With r²SCAN, we obtain for Cr5Se8 (space group P-3m1) a plasma frequency of 1.92 eV, a √⟨v_F²⟩ of 3.29 ×10⁵ m/s, a ρλ of 46.5 ×10⁻¹⁶ Ω m², a plasma frequency along the direction where it is lowest of 1.45 eV, a Drude plasma energy (maximum over directions) of 2.12 eV and a ρλ along the most favorable axis of 38.5 ×10⁻¹⁶ Ω m².

Calculations on tetragonal Ca$_{2}$MgSi$_{3}$Zn$_{4}$ (space group P$\bar{4}$m2) with r²SCAN yield a plasma frequency of 3.71 eV, a √⟨v_F²⟩ of 7.02 ×10⁵ m/s, a ρλ of 26.8 ×10⁻¹⁶ Ω m², a plasma frequency along the direction where it is lowest of 1.47 eV, a Drude plasma energy (maximum over directions) of 4.43 eV and a ρλ along the most favorable axis of 19.3 ×10⁻¹⁶ Ω m².

Calculations on Y3CTe2 (space group Immm) with r2SCAN+rVV10 yield a plasma frequency of 3.24 eV, a √⟨v_F²⟩ of 5.24 ×10⁵ m/s, a ρλ of 25.5 ×10⁻¹⁶ Ω m², a plasma frequency along the direction where it is lowest of 1.87 eV, a Drude plasma energy (maximum over directions) of 3.78 eV and a ρλ along the most favorable axis of 18.7 ×10⁻¹⁶ Ω m².

With r²SCAN, we obtain for orthorhombic BaCoSi$_{2}$ (space group Pmmn) a plasma frequency of 3.57 eV, a √⟨v_F²⟩ of 4.14 ×10⁵ m/s, a ρλ of 17.9 ×10⁻¹⁶ Ω m², a plasma frequency along the direction where it is lowest of 1.11 eV, a Drude plasma energy (maximum over directions) of 4.88 eV and a ρλ along the most favorable axis of 10.5 ×10⁻¹⁶ Ω m².

Calculations on orthorhombic Cu$_{3}$La$_{2}$Sn (space group Fmmm) with r²SCAN yield a plasma frequency of 2.73 eV, a √⟨v_F²⟩ of 3.10 ×10⁵ m/s, a ρλ of 23.4 ×10⁻¹⁶ Ω m², a plasma frequency along the direction where it is lowest of 2.32 eV, a Drude plasma energy (maximum over directions) of 3.16 eV and a ρλ along the most favorable axis of 20.1 ×10⁻¹⁶ Ω m².

Calculations on tetragonal AuMoNi$_{6}$ (space group P4/mmm) with r²SCAN yield a plasma frequency of 2.96 eV, a √⟨v_F²⟩ of 3.04 ×10⁵ m/s, a ρλ of 18.8 ×10⁻¹⁶ Ω m², a plasma frequency along the direction where it is lowest of 1.76 eV, a Drude plasma energy (maximum over directions) of 3.40 eV and a ρλ along the most favorable axis of 14.3 ×10⁻¹⁶ Ω m².

With r²SCAN, we obtain for tetragonal Ru$_{5}$Ta$_{4}$V (space group P4/mmm) a plasma frequency of 4.75 eV, a √⟨v_F²⟩ of 3.93 ×10⁵ m/s, a ρλ of 9.86 ×10⁻¹⁶ Ω m², a plasma frequency along the direction where it is lowest of 3.54 eV, a Drude plasma energy (maximum over directions) of 5.25 eV and a ρλ along the most favorable axis of 8.34 ×10⁻¹⁶ Ω m².

With r²SCAN, we obtain for orthorhombic Ca$_{2}$Ni$_{5}$Si$_{4}$ (space group Fmmm) a plasma frequency of 3.50 eV, a √⟨v_F²⟩ of 3.40 ×10⁵ m/s, a ρλ of 14.7 ×10⁻¹⁶ Ω m², a plasma frequency along the direction where it is lowest of 3.09 eV, a Drude plasma energy (maximum over directions) of 3.97 eV and a ρλ along the most favorable axis of 12.5 ×10⁻¹⁶ Ω m².

With r²SCAN, we obtain for orthorhombic PtZn$_{2}$ (space group Pnma) a plasma frequency of 6.15 eV, a √⟨v_F²⟩ of 9.67 ×10⁵ m/s, a ρλ of 13.0 ×10⁻¹⁶ Ω m², a plasma frequency along the direction where it is lowest of 4.43 eV, a Drude plasma energy (maximum over directions) of 7.96 eV and a ρλ along the most favorable axis of 8.29 ×10⁻¹⁶ Ω m².

Calculations on Rb2Zn2F7 (space group Cmmm) with r²SCAN yield a plasma frequency of 1.30 eV, a √⟨v_F²⟩ of 3.12 ×10⁵ m/s, a ρλ of 90.8 ×10⁻¹⁶ Ω m², a plasma frequency along the direction where it is lowest of 0.14 eV, a Drude plasma energy (maximum over directions) of 2.24 eV and a ρλ along the most favorable axis of 30.6 ×10⁻¹⁶ Ω m².

Calculations on hexagonal Al$_{3}$FeNb$_{2}$ (space group P6$_{3}$/mmc) with r²SCAN yield a plasma frequency of 2.38 eV, a √⟨v_F²⟩ of 3.09 ×10⁵ m/s, a ρλ of 28.7 ×10⁻¹⁶ Ω m², a plasma frequency along the direction where it is lowest of 2.36 eV, a Drude plasma energy (maximum over directions) of 2.39 eV and a ρλ along the most favorable axis of 28.2 ×10⁻¹⁶ Ω m².

With r2SCAN+rVV10, we obtain for monoclinic BaCuS$_{3}$ (space group P2$_{1}$) a plasma frequency of 1.56 eV, a √⟨v_F²⟩ of 2.04 ×10⁵ m/s, a ρλ of 43.6 ×10⁻¹⁶ Ω m², a plasma frequency along the direction where it is lowest of 1.07 eV, a Drude plasma energy (maximum over directions) of 1.95 eV and a ρλ along the most favorable axis of 30.0 ×10⁻¹⁶ Ω m².

Calculations on Ag3CrBr2F6 (space group P-1) with r2SCAN+U yield a plasma frequency of 1.02 eV, a √⟨v_F²⟩ of 1.62 ×10⁵ m/s, a ρλ of 81.7 ×10⁻¹⁶ Ω m², a plasma frequency along the direction where it is lowest of 0.70 eV, a Drude plasma energy (maximum over directions) of 1.30 eV and a ρλ along the most favorable axis of 53.2 ×10⁻¹⁶ Ω m².

Calculations on tetragonal Ge$_{4}$IrSr$_{2}$Zn$_{3}$ (space group P$\bar{4}$m2) with r²SCAN yield a plasma frequency of 5.16 eV, a √⟨v_F²⟩ of 7.03 ×10⁵ m/s, a ρλ of 14.2 ×10⁻¹⁶ Ω m², a plasma frequency along the direction where it is lowest of 3.34 eV, a Drude plasma energy (maximum over directions) of 5.86 eV and a ρλ along the most favorable axis of 11.4 ×10⁻¹⁶ Ω m².

Calculations on monoclinic Au$_{5}$Ge$_{2}$La$_{4}$ (space group P2/m) with r²SCAN yield a plasma frequency of 2.98 eV, a √⟨v_F²⟩ of 3.96 ×10⁵ m/s, a ρλ of 23.5 ×10⁻¹⁶ Ω m², a plasma frequency along the direction where it is lowest of 1.93 eV, a Drude plasma energy (maximum over directions) of 3.68 eV and a ρλ along the most favorable axis of 16.5 ×10⁻¹⁶ Ω m².

Calculations on tetragonal Bi$_{2}$O$_{6}$Pb (space group P4$_{2}$/mnm) with r²SCAN yield a plasma frequency of 1.89 eV, a √⟨v_F²⟩ of 2.59 ×10⁵ m/s, a ρλ of 38.9 ×10⁻¹⁶ Ω m², a plasma frequency along the direction where it is lowest of 1.64 eV, a Drude plasma energy (maximum over directions) of 2.00 eV and a ρλ along the most favorable axis of 33.5 ×10⁻¹⁶ Ω m².